Calculated properties

Formula	Functional	Remark	Result
film of gold (111) on zinc oxide (11−20)	r2SCAN+rVV10	this method failed a lab check: a work of adhesion's change between two substrates	W_sep 0.980 J m-2; effective work of adhesion min(W_sep, 2γ_metal) 0.977 J m-2; Young contact angle θY 102 °
Pm-3m barium stannate (100)/P4/nmm praseodymium oxybromide (001) interface	r2SCAN+rVV10	-	W_sep 0.451 J m-2; shortest interatomic distance across the interface 2.91 Å; interface dipole potential step ΔV 1.11 eV